When the neutral cobalt vacancy (V_Co) in MgCo₂O₄ [Fd3̄m, No. 227] (28 atoms per supercell) is calculated with r2SCAN+rVV10, the net spin moment of the cell is 3 μB and the largest spin moment on one atom is 0.370 μB.
When a neutral O vacancy (site 6 of 6) in K3NdP2O8 [P21/m] (28-atom cell) is calculated with GGA-PBEsol, the net spin moment of the cell is 6 μB and the largest spin moment on one atom is 2.844 μB.
We ran GGA-PBEsol on Au substituting for Mg (site 1 of 2) in Mg2ZnO3 [C2/m] (1 in 12) and found that its net spin moment of the cell is 1 μB and its largest spin moment on one atom is 0.463 μB.
When a substitutional phosphorus impurity at the sulfur site (P_S) in MgCdSSe [R3m, No. 160] (substitution level 1/7) is calculated with vdW-DF-C09, the net spin moment of the cell is 1 μB and the largest spin moment on one atom is 0.516 μB.
We ran PBE+U on a substitutional phosphorus impurity at the oxygen site (P_O) (next to 1 Fe and 3 La) in La₃FeO₆ [R3, No. 146] (substitution level 1/18) and found that its net spin moment of the cell is 14 μB and its largest spin moment on one atom is 4.126 μB.
When a substitutional nickel impurity at the copper site (Ni_Cu) in NaCuO [I4/mmm, No. 139] (substitution level 1/12) is calculated with PW91 (remark: doubtful), the net spin moment of the cell is 1 μB.
When a substitutional antimony impurity at the magnesium site (Sb_Mg) (site 1 of 2) in Mg₃H₄O₅ [P3̄m1, No. 164] (substitution level 1/12) is calculated with rev-vdW-DF2, the net spin moment of the cell is 1 μB and the largest spin moment on one atom is 0.272 μB.
When the neutral hydrogen vacancy (V_H) in BaTlSiH [P3m1, No. 156] (36 atoms per supercell) is calculated with GGA-PBE (remark: doubtful), the net spin moment of the cell is 0.118 μB and the largest spin moment on one atom is 0.025 μB.
We ran HSE06 hybrid DFT on Se substituting for Br in vacancy-ordered double perovskite K2PtBr6 [Fm-3m] (1 in 24) and found that its net spin moment of the cell is 3 μB and its largest spin moment on one atom is 0.964 μB.
We ran GGA-PBEsol on the neutral germanium vacancy (V_Ge) in ordered Ge₁.₅Si₁.₅N₄ [R3, No. 146] (28 atoms per supercell) and found that its net spin moment of the cell is 3.999 μB and its largest spin moment on one atom is 0.499 μB.
When a neutral copper-on-aluminum antisite (Cu_Al) in chalcopyrite CuAlSe₂ [I4̄2d, No. 122] (32 atoms per supercell) is calculated with GGA-PBEsol, the net spin moment of the cell is 0.013 μB and the largest spin moment on one atom is 0.001 μB.
We ran r2SCAN meta-GGA on a substitutional gold impurity at the magnesium site (Au_Mg) (6-fold site) in Mg₂Sn₃O₈ [P6₃mc, No. 186] (substitution level 1/4) and found that its net spin moment of the cell is 0.998 μB and its largest spin moment on one atom is 0.554 μB.